Task: estimate the DFT (r2SCAN) result for Li$_{2}$GaBTe$_{4}$ (space group I-4).
Answer: E$_{f}$ -0.50 eV per atom

Q: What does hybrid DFT (HSE06) give for V$_{2}$Cu$_{3}$Ir$_{3}$ (space group P-6m2) (remark: doubtful: it includes the strain energy of another functional's geometry)?
A: The E$_{f}$ is -0.24 eV per atom.